rhombohedral BeCO3 (R-3c); hybrid DFT (HSE06); magnetic moment 0.00 μB/atom